First-principles data

At the r²SCAN+rVV10 level, polar o-ZrO2 with 6.25% of the cations replaced by In and 1.56% of the O sites left vacant as compensation ((001) film, -2% biaxial strain, one Zr30In2O63 SQS) shows an effective coordination number of In of 6.1, a mean bond length of In of 2.163 Å, an effective coordination number of Zr of 6.7, a mean bond length of Zr of 2.129 Å, an effective coordination number of O of 3.4 and a mean bond length of O of 2.129 Å. According to r²SCAN+rVV10, Hf0.5Zr0.5O2, tetragonal, S.G. P42/nmc, cation sites 12.5% In and 12.5% Nb (zero stress, one Hf12Zr12In4Nb4O64 special quasirandom structure (SQS)) has an effective coordination number of In of 6.0, a mean bond length of In of 2.176 Å, an effective coordination number of Hf of 6.4, a mean bond length of Hf of 2.130 Å, an effective coordination number of Zr of 6.4 and a mean bond length of Zr of 2.140 Å. According to r²SCAN+rVV10, polar orthorhombic (Pca21) HfO2 with In on 6.25% of the cation sites and compensating vacancies on 1.56% of the O sites ((001) film at +2% biaxial strain, one quasi-random Hf30In2O63 cell) has an effective coordination number of In of 6.1, a mean bond length of In of 2.200 Å, an effective coordination number of Hf of 6.6, a mean bond length of Hf of 2.141 Å, an effective coordination number of O of 3.4 and a mean bond length of O of 2.144 Å. At the r²SCAN+rVV10 level, tetragonal (P42/nmc) HfO2 with In on 3.12% of the cation sites and Ta on 3.12% of the cation sites (stress-free, one quasi-random Hf30InTaO64 cell) shows an effective coordination number of In of 5.9, a mean bond length of In of 2.171 Å, an effective coordination number of Hf of 6.5, a mean bond length of Hf of 2.133 Å, an effective coordination number of Ta of 5.4 and a mean bond length of Ta of 1.985 Å.